Compound  Symmetry  Case  Method  Volume [Å³/atom]
trigonal MgCd3Zn2S6  P3m1, #156  biaxially strained by -2% in the (0001) plane  GGA-PBE  23.0
hexagonal NbZrS2Te2  P-6m2, #187  -  LDA  21.9